Within DFT-r2SCAN, rhombohedral PdLi<sub>2</sub>F (space group R-3m) is found to have an electrical resistivity due to phonon scattering at 300 K in the direction of highest conductivity, calculated with r²SCAN of 3.24 μΩ-cm, a resistivity anisotropy ρ<sub>max</sub>/ρ<sub>min</sub> (r2SCAN) of 75.53, a phonon contribution to the resistivity at 77 K (Ziman formula, r2SCAN meta-GGA) of 0.73 μΩ-cm, a r2SCAN phonon-limited TCR at 300 K of 0.372 % per K, a Drude relaxation time at 300 K (r2SCAN) of 41.3 fs and an unscreened plasma frequency ω<sub>p</sub> from the r²SCAN functional of 4.95 eV.
Within DFT-r2SCAN, Li2MgPdO3 (space group Pmmm) is found to have a formation enthalpy of -1.8 eV atom⁻¹.
As measured, PbO (phase not stated) has a formation enthalpy of -217.32 kJ/mol (298.15 K). Within DFT-r2SCAN, orthorhombic PbO (space group Ibam) is found to have a formation enthalpy of -1.2 eV atom⁻¹.
Within DFT-PBE, tetragonal InCu<sub>2</sub>Y<sub>2</sub> (space group P4/mbm) (wavelength: 633, thickness: 10) is found to have a minimum plasma frequency over polarization directions of 3.26 eV, an energy of the lowest plasmon mode of 12.39 eV, a CIELAB lightness of 75 and a width of the photon-energy interval showing hyperbolic behaviour of 0.00 eV.
CaHg2F4 (space group I4/mmm) was studied in DD-r2SCANH with spin-orbit coupling, where its calculated band-gap energy equals 3.2 eV.
Within DFT-HSE06, orthorhombic SnRb<sub>2</sub>O<sub>2</sub> (space group P2<sub>1</sub>2<sub>1</sub>2<sub>1</sub>) is found to have a calculated minimum direct band gap of 3.08 eV.
Pb2BrClF2 (space group P4/nmm) was studied in r2SCAN+rVV10, where its net spin moment equals 0.0 μB/atom.
monoclinic Sn<sub>2</sub>Sr<sub>3</sub>GeTe<sub>6</sub> (space group Pm) was studied in r2SCAN+rVV10, where its formation enthalpy equals -1.1 eV atom⁻¹.